Calculated properties

1. Ba₂SrAu₃O₆ (C2/m): SevenNet-0 (machine-learned potential) VRH shear modulus G 10.04 GPa, polycrystalline Young's modulus (Hill) 28.19 GPa, maximum zone-centre vibrational frequency of the computational cell 542.4 cm-1, excess enthalpy over a mechanical mixture of R3̄m BaAuO₂ and R3̄m SrAuO₂ -0.633 meV atom⁻¹, Poisson's ratio ν_H in the Hill approximation 0.404, polycrystalline P-wave velocity 3.135 km/s
2. InAl₃Sb₄ (P4̄3m), at 2 gigapascals: mBEEF calculated energy gap 1.26 eV
3. Hf₃Ni₂Ga (P4/mmm): BEEF-vdW calculated energy gap 0.00 eV
4. scheelite-type BaWO₄ (I4₁/a): DFT-r2SCAN formation energy per atom -2.88 eV/atom; vs experiment: formation enthalpy = -402 kcal/mol, or -2.91 eV/atom (298 K)